free-standing TiO2 in the rutile structure (P42/mnm, (110) slab, thickness = 6 cation layers), 2×1 cell, bare, doped with 1 Sr for Ti and 1 O vacancy per 38 Å² cell, dopants in the middle layers / r2SCAN+rVV10 (remark: not checked against measurements) / solution energy (taking up rock-salt SrO and giving off rutile TiO2): 1.161 eV per Sr / abs. change in face-to-face E_vac offset (doped vs. undoped): 0.53 eV
OH-terminated m-ZrO2(-111) (4.5 bridging OH nm⁻²), F atom (bonded to C, and to Zr of the surface) of intact adsorbed CHF3, coverage 0.75 per nm² / HSE06 ΔSCF on r2SCAN+rVV10 geometries (remark: not checked against measurements) / F 1s core-level shift (CLS) from the line of F bound to C in gas-phase CHF3: -1.27 eV
amorphous In-Ga-Zn oxide (In:Ga:Zn = 1:3:2), O atom (neighbours Ga at 1.81 Å (which has 4 O), Ga at 1.82 Å (3 O); 3.04 Å from the defect) at an O vacancy with one H 3.6 Å away (charge 0; as H on metal; the missing O was bonded to 1 Ga and 3 Zn; the metals nearest to the vacant site are Zn at 1.4 Å, Ga at 1.8 Å, Ga at 3.2 Å, Zn at 3.4 Å and Ga at 3.6 Å) / r2SCAN (remark: not checked against measurements; a learned potential made the glass; this form is never the stable one in HSE06) / ¹⁷O Fermi contact term: -13.0 MHz / principal ¹⁷O hyperfine coupling constant of smallest magnitude: -2.6 MHz / ¹⁷O HFC tensor principal value of intermediate magnitude: -2.9 MHz / ¹⁷O hyperfine principal value (largest in magnitude): -33.5 MHz
shorted FeCAP made of (001)-oriented Pca21 Hf0.5Zr0.5O2 and (111)-oriented, titanium-terminated TiN electrodes, 8 cation planes thick, ordered alloy, rock-salt TiN strained to fit the film, abrupt single-domain model, polarization counted from cubic fluorite, with Hf in place of all the outermost cations at its top interface / PBEsol on r2SCAN+rVV10 geometries (remark: not checked against measurements) / difference in electron barrier height averaged over both contacts (upward minus downward polarisation): 0.30 eV / energy asymmetry between the polar states, E(P_up) − E(P_down): 0.20 J/m^2